First-principles data

Task: estimate the transition-state theory on r2SCAN+rVV10 result for the reaction O-Si(OEt)3* + H2O → O-Si(OH)(OEt)2* + EtOH (co-reactant's ligand exchange; following O-H* + Si(OEt)4 → O-Si(OEt)3* + EtOH; the grafted Si is bonded to one O of the surface) on hydroxylated α-Al2O3(0001), with 15.3 bridging OH per nm² (1.37 nm² cell) (remark: this method missed its lab check on barriers).
Answer: log10 of the pseudo-first-order rate constant (s⁻¹) for reaction of a free site with the gas at 1 Torr and 100 °C -11.7, log10 of the pseudo-first-order rate constant (s⁻¹) for reaction of a free site with the gas at 1 Torr and 200 °C -9.1, log10 of the pseudo-first-order rate constant (s⁻¹) for reaction of a free site with the gas at 1 Torr and 300 °C -7.3, log10 of the pseudo-first-order rate constant (s⁻¹) for reaction of a free site with the gas at 1 Torr and 400 °C -6.1, log10(k/s⁻¹) from the adsorbed state at 100 °C -9.5 and log10(k/s⁻¹) from the adsorbed state at 200 °C -5.2